First-principles data

DFT-PBE gives a (110) slab of behierite (BTaO4) (8.8 Å thick film) an ionization energy of 8.1 eV.